Calculated properties

crystal	symmetry	system	method	remark	result
SiGe3O8	C2, #5	-	PBEsol	-	calculated density 3.516 g/cc; average nearest-neighbor distance 1.700 Å; unit-cell edge length a 7.063 Å; cell length b 7.056 Å; unit cell dimension c 7.087 Å; angle between the a and c axes of the conventional cell 90.03 deg
Ca4OS3	Pmn21, #31	-	LDA	-	calculated VBM–CBM gap 2.67 eV
scandium palladium silicide (Sc2PdSi2)	P4/mbm, #127	-	PBEsol	-	D(E) averaged from about 0.2 eV below to about 0.2 eV above EF 0.559 states/eV per atom; Voigt–Reuss–Hill shear modulus 80.08 GPa; Hill-averaged Young's modulus 199.0 GPa; elastic modulus C11 220.6 GPa; elastic modulus C12 92.57 GPa; elastic modulus C13 84.09 GPa
Sc-Co-Ni compound Sc5Co4Ni	P4/mmm, #123	+0.8% uniaxial strain along [100]	LDA	-	D(E) averaged from about 0.2 eV below to about 0.2 eV above EF 0.672 states/eV per atom; highest spin magnetic moment among all atomic sites 0.000 Bohr magnetons
ScCo2Si2	I4/mmm	-	r2SCAN	-	calculated density 5.431 g/cc; average nearest-neighbor distance 2.358 Å; unit-cell edge length a 3.747 Å; unit cell dimension c 9.538 Å; average Co-site bond length (4 nearest neighbors) 2.222 Å
Sr6Ca2N4Se	R3m	-	PBEsol	without LO-TO splitting	highest Γ-point phonon frequency 435 cm-1
gallium aluminum phosphide (GaAl2P3)	Imm2, #44	-1% uniaxial strain along [100]	r2SCAN	-	min. optical phonon freq. at Γ (imag. as negative) 125.8 cm-1; lattice thermal conductivity (κxx + κyy + κzz)/3 at room temperature 47.26 W/(m K); average κL at room temperature (isotopically pure) 48.53 W/(m K)
Ni-Sn compound Ni3Sn	P63/mmc, #194	+2.4% uniaxial strain along [1-100]	LDA	-	D(E) averaged from about 0.2 eV below to about 0.2 eV above EF 0.626 states/eV per atom
Ca-Hf-Ir compound CaHf2Ir2	I4/mmm, #139	-	PBEsol	-	ρλ figure of merit for basal-plane transport 19.71 10⁻¹⁶ Ω m²; ρλ along the c-axis 13.20 10⁻¹⁶ Ω m²; Poisson's ratio νH in the Hill approximation 0.376; vL (polycrystal) 3.859 km s⁻¹; transverse elastic wave velocity in the polycrystal 1.719 km s⁻¹; elastic Debye temperature θD 207.6 K
Rh-Ni-Cu compound RhNiCu6	P4/mmm, #123	-	PET-OMat-S (machine-learned potential)	-	heat of formation 0.03 eV/atom
Ca-Ta-Ir compound CaTaIr	P4/nmm, #129	-	PBEsol	-	heat of formation -0.37 eV/atom
Heusler Rh2LiSi	-	-	HSE06	-	min. optical phonon freq. at Γ (imag. as negative) 241.7 cm-1
AlGa5P2As4	R3, #146	+2.4% uniaxial strain along [1-100]	PBEsol	-	calculated Eg^dir 0.619 eV
beryllium cadmium mercury telluride (BeCd2HgTe4)	I-42m, #121	-	PBEsol	-	transverse elastic wave velocity in the polycrystal 1.691 km s⁻¹; elastic Debye temperature θD 180.3 K
Zn3MgSe2Te2	P3m1, #156	-	evGW0@r2SCAN	-	calculated VBM–CBM gap 1.85 eV
Al2Cu2Pd2TiTa	P-4m2, #115	-	MS-PBEl	-	D(E) averaged from about 0.2 eV below to about 0.2 eV above EF 0.267 states/eV per atom